First-principles data

cubic NiBiSe (P213), neutral bismuth-on-nickel antisite defect (Bi_{Ni}), supercell of 24 atoms by PBEsol+DMFT -> maximum long-time d-shell magnetic moment in the paramagnetic phase 0.100 μB, maximum equal-time d-shell moment 0.996 μB
CrSbSe (P213), (001) surface, 12.6 Å film by PBEsol+DMFT -> maximum long-time d-shell magnetic moment in the paramagnetic phase 3.921 μB, maximum equal-time d-shell moment 4.061 μB
orthorhombic TiTaIr2Co4 (Pmm2) by PBEsol+DMFT -> maximum long-time d-shell magnetic moment in the paramagnetic phase 0.277 μB, maximum equal-time d-shell moment 1.579 μB, quasiparticle mass enhancement 1/Z 1.407
ε-FeSi, tungsten substituting for iron (W_{Fe}), 1-in-16 replacement by PBEsol+DMFT -> maximum long-time d-shell magnetic moment in the paramagnetic phase 0.404 μB, maximum equal-time d-shell moment 1.646 μB
trigonal Mn2ZnO6 (P-31m), neutral copper in an interstitial position (Cu_{i}), supercell of 27 atoms by PBEsol+DMFT -> maximum long-time d-shell magnetic moment in the paramagnetic phase 2.635 μB, maximum equal-time d-shell moment 2.934 μB
CuNiO2 (P63/mmc) by PBEsol+DMFT -> maximum long-time d-shell magnetic moment in the paramagnetic phase 1.393 μB, maximum equal-time d-shell moment 1.669 μB
tetragonal FeGa3 (P42/mnm) by PBEsol+DMFT -> maximum long-time d-shell magnetic moment in the paramagnetic phase 0.000 μB, maximum equal-time d-shell moment 1.638 μB
SrMn2F6 (C2/m), (010) surface, 8.1 Å film by PBEsol+DMFT (remark: not the ground state) -> maximum long-time d-shell magnetic moment in the paramagnetic phase 4.922 μB, maximum equal-time d-shell moment 4.930 μB
hexagonal close-packed Ni, aluminum on a lattice site (Al_{Ni}), 1-in-36 replacement by PBEsol+DMFT -> maximum long-time d-shell magnetic moment in the paramagnetic phase 0.334 μB, maximum equal-time d-shell moment 1.044 μB
rhombohedral CaIr2RhAl4(10-10) slab (R-3m), 3.6 Å thin film by PBEsol+DMFT -> maximum long-time d-shell magnetic moment in the paramagnetic phase 0.063 μB, maximum equal-time d-shell moment 1.081 μB, quasiparticle mass enhancement 1/Z 1.018
tetragonal Sc8Co6GaGe (I4/mmm) by PBEsol+DMFT -> maximum long-time d-shell magnetic moment in the paramagnetic phase 0.322 μB, maximum equal-time d-shell moment 1.436 μB, quasiparticle mass enhancement 1/Z 1.486
Tl2VCl5F (I4mm) by PBEsol+DMFT -> maximum long-time d-shell magnetic moment in the paramagnetic phase 1.051 μB, maximum equal-time d-shell moment 1.625 μB
tetragonal HfMn2P2(100) slab (I4/mmm), 5.7 Å thin film by PBEsol+DMFT -> maximum long-time d-shell magnetic moment in the paramagnetic phase 2.850 μB, maximum equal-time d-shell moment 3.167 μB
trigonal TaTi2O6(11-20) slab (P-31m), 9.9 Å thin film by PBEsol+DMFT -> maximum long-time d-shell magnetic moment in the paramagnetic phase 0.467 μB, maximum equal-time d-shell moment 1.295 μB, quasiparticle mass enhancement 1/Z 1.613
RbMnCl2Br (I4/mcm), neutral Br-on-Mn antisite, 40-atom cell by PBEsol+DMFT -> maximum long-time d-shell magnetic moment in the paramagnetic phase 4.858 μB, maximum equal-time d-shell moment 4.872 μB
tetragonal Ta2FeB2 (P4/mbm), gallium substituting for boron (Ga_{B}), 1-in-12 replacement by PBEsol+DMFT -> maximum long-time d-shell magnetic moment in the paramagnetic phase 1.663 μB, maximum equal-time d-shell moment 2.185 μB
Ti2Rh2CoCuAl2 (P-4m2) by PBEsol+DMFT -> maximum long-time d-shell magnetic moment in the paramagnetic phase 0.656 μB, maximum equal-time d-shell moment 1.570 μB
tetragonal MoNi2Al(110) slab (P4/mmm), 3.8 Å thin film by PBEsol+DMFT -> maximum long-time d-shell magnetic moment in the paramagnetic phase 0.175 μB, maximum equal-time d-shell moment 1.823 μB, quasiparticle mass enhancement 1/Z 1.270
tetragonal TiNbCo5Al (P4/mmm), neutral aluminum-on-cobalt antisite defect (Al_{Co}) (next to 8 Co and 4 Nb), supercell of 32 atoms by PBEsol+DMFT -> maximum long-time d-shell magnetic moment in the paramagnetic phase 0.229 μB, maximum equal-time d-shell moment 1.734 μB
YMn2Al2C (P4/mmm), neutral Mn-on-Al antisite, 24-atom cell by PBEsol+DMFT -> maximum long-time d-shell magnetic moment in the paramagnetic phase 3.419 μB, maximum equal-time d-shell moment 3.610 μB
tetragonal ZrMnPt2 (P4/mmm) by PBEsol+DMFT -> maximum long-time d-shell magnetic moment in the paramagnetic phase 3.173 μB, maximum equal-time d-shell moment 3.416 μB
hexagonal TaMnB4 (P6/mmm), cobalt substituting for manganese (Co_{Mn}), 1-in-8 replacement by PBEsol+DMFT -> maximum long-time d-shell magnetic moment in the paramagnetic phase 1.578 μB, maximum equal-time d-shell moment 2.356 μB
trigonal CoAl5(10-10) slab (P-3m1), 9.7 Å thin film by PBEsol+DMFT -> maximum long-time d-shell magnetic moment in the paramagnetic phase 0.530 μB, maximum equal-time d-shell moment 1.469 μB, quasiparticle mass enhancement 1/Z 1.429
KFeCr2O8 (C2/m) by PBEsol+DMFT (remark: not the ground state) -> maximum long-time d-shell magnetic moment in the paramagnetic phase 4.540 μB, maximum equal-time d-shell moment 4.591 μB
2H-MoTe2 (P63/mmc), Sc substituting for Mo, 1 in 8 by PBEsol+DMFT -> maximum long-time d-shell magnetic moment in the paramagnetic phase 0.477 μB, maximum equal-time d-shell moment 1.844 μB
C15 TiCo2, aluminum substituting for cobalt (Al_{Co}), 1-in-16 replacement by PBEsol+DMFT -> maximum long-time d-shell magnetic moment in the paramagnetic phase 0.262 μB, maximum equal-time d-shell moment 1.639 μB
tetragonal ZrFe4P2 (P42/mnm) by PBEsol+DMFT -> maximum long-time d-shell magnetic moment in the paramagnetic phase 0.444 μB, maximum equal-time d-shell moment 1.782 μB
tetragonal HfCoAl2 (P4/mmm), titanium substituting for hafnium (Ti_{Hf}), 1-in-8 replacement by PBEsol+DMFT -> maximum long-time d-shell magnetic moment in the paramagnetic phase 0.372 μB, maximum equal-time d-shell moment 1.655 μB
hexagonal Mn4ZnGaC2 (P-6m2), neutral vacant gallium site (Va_{Ga}), supercell of 32 atoms by PBEsol+DMFT -> maximum long-time d-shell magnetic moment in the paramagnetic phase 1.876 μB, maximum equal-time d-shell moment 2.582 μB
V3W3N4 (P4mm) by PBEsol+DMFT -> maximum long-time d-shell magnetic moment in the paramagnetic phase 0.176 μB, maximum equal-time d-shell moment 1.745 μB, quasiparticle mass enhancement 1/Z 1.217
orthorhombic Rb2NiS2 (Immm) by PBEsol+DMFT -> maximum long-time d-shell magnetic moment in the paramagnetic phase 0.000 μB, maximum equal-time d-shell moment 0.897 μB
rhombohedral MnPdS2 (R-3m) by PBEsol+DMFT -> maximum long-time d-shell magnetic moment in the paramagnetic phase 2.084 μB, maximum equal-time d-shell moment 2.618 μB